1. W (tungsten) in Im-3m, F randomly substituted for W, 6.0 defects per 100 lattice sites: GGA-PBEsol (remark: many defects may have changed form on relaxing) RMS atomic displacement from lattice sites 0.27 Å, maximum principal strain across cells, referenced to the volume-matched perfect crystal, with an uncertainty of up to 2 percentage points 0.1 %
2. MgO(s) in Fm-3m, etch reaction MgO(s) + 2 HCl(g) + CH3CN(g) → MgCl2(CH3CN)(g) + H2O(g): r2SCAN+rVV10 overall reaction energy, normalized per atom removed 0.37 eV
3. [Pt(SO4)(OH)2(H2O)3]⁰(aq), octahedral, singlet, ligand bound by 1 sulfuryl O; ligand, in any protonation state: sulfate: B3LYP-D4/C-PCM with no outer waters largest harmonic wavenumber 3749 cm⁻¹
4. Ta2N (ditantalum nitride) in P-3m1, unsupported nanowire of diameter 1.02 nm with its axis along [0001], made, 30-atom Ta20N10 repeat unit, axial transport at 300 K: PBEsol on rescaled r2SCAN geometries (remark: not checked against measurements; functionals differ widely on its moments) ballistic conductance 3.16 G₀, conductance per unit cross-section in the ballistic limit 0.302 ×10¹⁵ S/m², (G_bal/A)/(G_bal/A)_bulk 0.332, conductivity relative to bulk at the same constant relaxation time 0.0532, majority-spin fraction of the ballistic conductance 44 %
5. otherwise H-covered Ge(110), band of the Ge-H stretch of GeH bonded to three Ge (one mode per cell) beside the reacting site before the step AsH3(g) → AsH2* + H* (at two bonded surface atoms (bare Ge and bare Ge)), 1.4 nm² cell: rev-vdW-DF2 vibrational frequency in the harmonic approximation 1924 cm⁻¹
6. gas-phase dissociative ionization e⁻ + Te(NEtMe)2 → Te(NEtMe)⁺ + NEtMe + 2 e⁻: PBE0-D3(BJ)//ωB97X-D3(BJ) (remark: not checked against measurements; a ground state's spin is unsure) thermodynamic threshold (T = 0 K) 8.99 eV
7. aqueous cleavage of the Si-O bond of Si(OH)3-OH by water (helped by acetic acid), 3 additional explicit water molecules, 1 M etchant, associative pathway, not the lowest path found: ωB97M-V/SMD//B3LYP-D4 (remark: this method missed its lab check) Gibbs free energy of activation ΔG‡ at 25 °C for the greatest climb from the reactants or any previously reached minimum 81.1 kJ/mol
8. Cu substituting for Co at the Σ9 (221)[1-10] symmetric tilt grain boundary in fluorite CoSi2, 0.79 solute atoms per nm²: LAK + Landauer transport (remark: the same calculation in r2SCAN missed its lab check on pure metals' clean boundaries; may not be converged) increase in resistance-area product over the clean boundary 0.060 fΩ m², ASR (area-specific resistance) 2.11 fΩ m², average reflection probability R 63.0 %, G/A (Landauer) 0.2981 ×10¹⁵ S/m²
9. (-111) surface of monoclinic HfO2, hydroxylated with 2.3 terminal and 2.3 bridging OH per nm², reaction O-H* + ZrBr4 → O-ZrBr3* + HBr (first ligand exchange), 1.31 nm² surface cell: RPBE//r2SCAN+rVV10 (remark: r2SCAN+rVV10 missed its lab check on barriers; a barrierless path may exist; a higher saddle may lie on the way; a lower path may exist; other bonds change too) energy barrier relative to the adsorbed reactants 0.64 eV, ΔE‡ relative to separated reactants 0.27 eV, reverse barrier height measured from the adsorbed product state 0.31 eV
10. Cl_O-doped rutile-type GeO2 (P42/mnm) at 2.08% O-site occupancy (1.5×10^21 cm^-3), neutral dopants on a regular lattice, r2SCAN cell of the dopant-free crystal, SOC off: HSE06 on r2SCAN geometries (remark: this method missed its lab check) optical bandgap increase with EF raised rigidly in the undoped host bands to give the same electron count 1.543 eV, Drude effective mass of the dopant-free host with as many conduction electrons, modelled with rigid bands 0.471 m_0, rigid-band unscreened plasma energy of the pristine host at equal electron density 2.09 eV
11. TaBr5 adsorbed on I-precovered (6.5 nm⁻²) Si-terminated TaSi2(10-12), 1.53 nm² surface supercell: optB88-vdW//rev-vdW-DF2 (remark: the same calculation in rev-vdW-DF2 missed its lab check on clean surfaces; the surface itself rearranges; an adsorbed state may be short-lived; the search may have missed a lower arrangement of the layer; the clean surface was searched harder than the layer; it binds differently on the clean surface) shift in adsorption energy vs. the clean surface (positive if weaker) 1.23 eV
12. single Co adatom on the Ru(0001) surface whose outermost layer is one-quarter Ti: transition-state theory on r2SCAN+rVV10 (remark: not checked against measurements; the added element's arrangement is assumed) site-to-site jump frequency per path along the easiest direction at 25 °C 46 s⁻¹, site-to-site jump frequency per path along the easiest direction at 100 °C 7200 s⁻¹, site-to-site jump frequency per path along the easiest direction at 250 °C 2.3e+06 s⁻¹, site-to-site jump frequency per path along the easiest direction at 400 °C 5.5e+07 s⁻¹
13. pristine NiSi(010) in the Pnma setting with b as the smallest lattice parameter, F atom (in F4Ta; bonded to Ta, and to Si of the surface) of reacted TaF5 (split into F4Ta (on Si) and F (on Si)), adsorbed at a surface density of 0.89 × 10¹⁴ per cm²: r2SCAN+rVV10 (remark: the thin slab distorts; the surface is metastable, as it has a lower form; other products may be lower) fluorine–tantalum bond length 2.16 Å, F–Si(surf) bond length 1.74 Å, vertical distance above the highest heavy atom of the adsorbate-free surface 1.6 Å
14. reaction Ir(MeCp)(cod)* → Ir(cyclo[CCH2CH2CHCHCH2CH2CH])(MeCp)* + H* on Ir(111) precovered with 3.7 N per nm², 1.61 nm² cell, cod: 1,5-cyclooctadiene: harmonic transition-state theory on rev-vdW-DF2 (remark: this method missed its lab check on clean surfaces' barriers; an adsorbate's ring lies on the surface, and has nearly left its metal) log10 of the reverse rate constant in s⁻¹ at 300 °C, per site at unit coverages -6.2
15. As_Ga near the Al2O3/In0.5Ga0.5As(110) interface, distance 5.0 Å into In0.5Ga0.5As from interface 2, (110) lower face of In0.5Ga0.5As meeting Al2O3, site coordinated by 4 As: HSE06 (remark: one site in one model; this method missed its lab check) Fermi-contact term A_iso for As-75, atom of highest spin density, q = +1 274.2 MHz
16. hydrogen-terminated silicon (111) with one Si-H bond per top-layer atom, etch step (*Si)SiBr3 + HBr(g) → *SiH + SiBr4(g) (HBr breaking the last Si-Si back bond; once the site has reacted with 2 HBr), 1.15 nm² supercell: r2SCAN+rVV10 (remark: may include the relief of strain in an etched pit) zero-point energy correction to the reaction energy from separated reactants to separated products 0.06 eV
17. hexagonal gallium nitride, H_i-Mn_Ga, charge +1, spin 2, about Cs symmetry, nucleus: Ga with 4 N at 1.93 to 1.95 Å, 3.32 Å from the atom with the most spin, mean of 2 alike: r2SCAN on HSE06 geometries ⁶⁹Ga nuclear quadrupole coupling eQV_zz/h -5.50 MHz, local spin population from Voronoi analysis 0.012 electrons
18. SiH2I2* → SiH2I* + I* on Co/Si-terminated CoSi(100) with 3.2 Me-amd per nm², 1.56 nm² cell, Me-amd: N,N'-dimethylacetamidinate: harmonic transition-state theory on rev-vdW-DF2 (remark: this method missed its lab check on clean surfaces' barriers; it may split as it lands; the layer has a lower arrangement that the search missed; the saddle has no imaginary mode on a rigid slab; the saddle is mainly another motion than the bond's breaking) base-10 logarithm of the forward reaction rate constant in s⁻¹ at 200 °C 8.1, base-10 logarithm of the forward reaction rate constant in s⁻¹ at 300 °C 8.7, base-10 logarithm of the forward reaction rate constant in s⁻¹ at 400 °C 9.2
19. tetragonal strontium titanate, Tc_Ti, M_tot = 3 μ_B at q = 0, M_tot = 2 μ_B at q = -1: HISS (remark: depends on the cell's size; may include a distortion of the host itself; such values missed their lab check) lattice relaxation energy in charge state 0, starting from the relaxed structure of charge state -1 0.86 eV, Huang–Rhys factor on the q = 0 potential energy surface, starting from the q = -1 structure 18, effective vibrational energy ħΩ of the charge 0 state along the 0/-1 configuration coordinate 38 meV, effective vibrational energy ħΩ of the charge -1 state along the 0/-1 configuration coordinate 38 meV, emission FWHM at 0 K for hole capture in charge state -1 0.53 eV
20. monoclinic zirconia, Ru_Zr, charge +2, spin 1, about C1 symmetry, nucleus: Zr with 7 O at 2.04 to 2.27 Å, 3.45 Å from the atom with the most spin: PBEsol on HSE06 geometries (remark: hardly checked against measurements for such a metal; the ground state is unsure; the isotropic part is numerically unsure by about 3 MHz; the isotropic part lacks core polarization) a_iso(⁹¹Zr) -5.19 MHz
21. F-43m GaSb containing 5.5×10²⁰ cm⁻³ of Sn_Sb defects (3.12% of Sb sites), neutral dopants in a periodic supercell, lattice constants fixed at the undoped r2SCAN+rVV10 values, without SOC: TASK on r2SCAN geometries (remark: not checked against measurements) E_VBM − EF of the pure host at equal hole concentration with a homogeneous compensating background charge 0.272 eV
22. V_O+H near the interface of the HfO2/SiO2/Si(001) stack (model 2), a-SiO2, 0.8 Å from interface 1 = upper Si(001) surface in contact with SiO2: HSE06 (remark: one site in one model) net magnetic moment (spin only) in charge state +1 0.00 μB, shortest bond length of the H atom, to Si, charge state +1 1.531 Å, q_IAO(H), charge state +1 -0.21 e
23. reaction HCl + Hf(OH)3(OHfF2(OH)) → HfF2Cl(OH) + Hf(OH)4 in aqueous solution, 1 M in pure H2O, no dissociation, no explicit solvent waters: ωB97M-V/C-PCM//B3LYP-D4 (remark: checked against only a few measurements) ΔG_rxn at 25 °C -20.5 kJ/mol
24. missing oxygen atom in amorphous In-Sb oxide with an In-to-Sb atomic ratio of 5:1, EF at the CBM, referenced to ½O2: HISS (remark: a learned potential made the glass; not checked against measurements; some of its traps are shallow in r2SCAN, and may ionise in a larger cell; at some sites another trap is over 1 eV lower) standard deviation of the site-dependent formation energy for the charge state q = 0 0.49 eV
25. amorphous In-Ga-Zn-O (In:Ga:Zn = 2:1:3), O atom (neighbours Ga at 1.85 Å (which has 4 O), Zn at 2.06 Å (3 O), In at 2.12 Å (5 O), Zn at 2.16 Å (4 O); 2.47 Å from the defect) at an O vacancy (charge 0; the missing O was bonded to 1 Ga and 2 Zn; nearest metals Ga at 1.4 Å, Zn at 1.5 Å, Zn at 2.1 Å, Zn at 3.1 Å and In at 3.5 Å), broadening width 1 eV, energies corrected to reproduce the experimental peak in ZnO: LAK with a full core hole on r2SCAN geometries (remark: not checked against measurements; a learned potential made the glass) O K-edge XANES peak height (absolute cross section, peak 1 of 3) 0.81 Mb, absolute height of the 2nd of 3 peaks in the oxygen K-edge absorption spectrum 0.87 Mb, O K-edge XAS peak height (absolute cross section, 3rd of 3 peaks) 0.67 Mb
26. Sc,P-codoped polar orthorhombic HfO2 (Pca2₁) with 3.12% Sc and 3.12% P on the cation sites, σ = 0, Hf30ScPO64 SQS (one configuration), monodomain, direction 1 = longest axis, direction 3 = +P defined from the fluorite structure: LDA (remark: not checked against measurements) elastic stiffness C11 386 GPa, elastic stiffness C22 382 GPa, elastic stiffness C33 378 GPa, elastic stiffness C23 137 GPa, elastic stiffness C13 127 GPa, elastic stiffness C12 153 GPa
27. β-gallium oxide, v_Ga-S_O, on a 4-coordinated Ga (⟨Ga–O⟩ = 1.84 Å) and a 4-coordinated O (⟨O–Ga⟩ = 2.01 Å), M = 1 μB (q = +2) and 0 μB (q = +1), metastable structure at q = +2, +1: HSE06 (remark: it has rearranged away from the named sites; one charge is never the lowest (negative U); the same atoms are lower as another defect; such values missed their lab check) full width at half maximum of the emission band at 0 K for electron capture at charge +2 0.58 eV
28. TiN(001)/m-ZrO2(010)/TiN(001) stack, Ti atom (bonded to 5 N at 2.05 to 2.16 Å; 2.1 Å from the defect's centre; in the electrode's outer plane) at an O vacancy (2.0 Å into the monoclinic ZrO2(010) from the electrode's outer plane) in a stack: PBEsol ΔSCF on r2SCAN geometries (remark: atoms' shifts narrowly missed their lab check; one small model of the interface; the stack has a lower, rebuilt form; the stack's own moments are left out) Ti 2p3/2 CEBE (zero at EF, scale calibrated to one measured line) 455.22 eV, ΔBE of Ti 2p (reference: mean line inside the electrode, defect absent) -0.34 eV, Ti 2p binding energy shift due to initial-state effects, relative to the line averaged over the electrode interior before the defect is introduced -0.40 eV, ΔEB(Ti 2p), final-state component, with zero at the mean line inside the electrode of the defect-free stack 0.06 eV
29. Ni2Al3 in P-3m1, D513, (11-20) plane sheared toward [0001], other stresses relaxed: r²SCAN (remark: the indices depend on the axes' setting, which may be turned 180° about c from the usual one) energy increase ΔE relative to the unsheared crystal at 19.2% shear strain 139.7 meV atom⁻¹, energy increase ΔE relative to the unsheared crystal at 21% shear strain 161.9 meV atom⁻¹
30. 4H-silicon carbide, F_i-C_i, energetically preferred configuration in each charge state: r²SCAN (remark: the spin is unsure; not checked against measurements) trap level Et − Ev (-/2-) 2.14 eV, ∂(ε(-1/-2) − E_VBM)/∂P 4 meV/GPa, d[EC − ε(-1/-2)]/dP -1 meV/GPa
31. amorphous In-Ga-Zn-O (In:Ga:Zn = 1:2:1), Ga atom (bonded to 5 O at 1.88 to 2.00 Å), defect-free, melt-quenched sample 7: LAK on r2SCAN geometries (remark: such values missed their lab check; a learned potential made the glass) ⁷¹Ga quadrupolar coupling constant C_Q -9.4 MHz
32. 5-atom W cluster on TiN(111) terminated by a complete NH layer at the positions of the next N layer: r2SCAN+rVV10 (remark: an idealized termination; this method missed its lab check; reactions weren't searched for, so a lower one may exist) energy of the surface-bond-breaking configuration relative to the lowest-energy intact configuration -7.43 eV